Calculated properties

- monoclinic zirconium oxide, sulfur atom occupying an oxygen lattice site (SO), charge +3, spin 1/2, on the O site with 3 Zr at a mean 2.09 Å, about C1 symmetry, nucleus: Zr with 7 O at 2.02 to 2.38 Å, 3.46 Å from the atom with the most spin: PBEsol on HSE06 geometries (remark: this charge is never the stable one; the isotropic part is numerically unsure by about 3 MHz; the isotropic part lacks core polarization) isotropic component of the ⁹¹Zr hyperfine tensor -5.93 MHz